{"compound": "Ti4NbN5", "space_group": "C2/m", "method": "SevenNet-l3i5 (machine-learned potential)", "formation energy [eV/atom]": -1.62}
{"compound": "HfO6TaZr", "space_group": "#164", "system": "P-3m1 order with 0% unlike pairs", "method": "DFT-PBE", "formation energy [eV/atom]": -3.06}
{"compound": "SeTe", "space_group": "#186", "method": "SevenNet-0 (machine-learned potential)", "remark": "doubtful: it relaxed to a cell whose proportions differ from the given one's by over 8%", "formation energy [eV/atom]": 0.11}
{"compound": "Hg3SeTe2", "space_group": "P3m1", "method": "DFT-r2SCAN", "formation energy [eV/atom]": -0.19}
{"compound": "InAlTe2", "space_group": "R-3m", "method": "DFT-r2SCAN", "formation energy [eV/atom]": -0.35}
{"compound": "N4Nb3V", "space_group": "#187", "method": "PET-OMat-S (machine-learned potential)", "formation energy [eV/atom]": -1.12}
{"compound": "MoNb3S5Se3", "space_group": "#6", "method": "PBE+D3(BJ)", "formation energy [eV/atom]": -1.01}
{"compound": "tetragonal S2Si", "method": "optB88-vdW", "formation energy [eV/atom]": -0.79, "lab value": "S2Si (Ibam): formation enthalpy -250.6 kJ/mol (298 K)"}
{"compound": "AlBCS", "space_group": "#156", "method": "rev-vdW-DF2", "formation energy [eV/atom]": 0.07}
{"compound": "AuIn3P4", "space_group": "#47", "method": "RPBE", "formation energy [eV/atom]": 0.28}
{"compound": "F2Mn2Na2O3", "space_group": "#12", "method": "PBE+U", "formation energy [eV/atom]": -2.14}
{"compound": "F7Fe2K", "space_group": "#65", "method": "PBE+U", "formation energy [eV/atom]": -2.73}
{"compound": "Al2LaO6Sc", "space_group": "#125", "method": "MACE-MPA-0 (machine-learned potential)", "formation energy [eV/atom]": -3.31}
{"compound": "AlAuC2O6", "space_group": "#148", "method": "MACE-MPA-0 (machine-learned potential)", "remark": "doubtful: it relaxed to a cell whose proportions differ from the given one's by over 8%", "formation energy [eV/atom]": -1.56}
{"compound": "Ag2Se4SiZn", "space_group": "#5", "system": "C2 order", "method": "r²SCAN+D3(BJ)", "remark": "doubtful: it includes the strain energy of another functional's geometry", "formation energy [eV/atom]": -0.34}
{"compound": "AsNb", "space_group": "#186", "method": "PET-MAD-S 1.6 (machine-learned potential)", "remark": "doubtful: it relaxed to a cell whose proportions differ from the given one's by over 8%", "formation energy [eV/atom]": 0.03}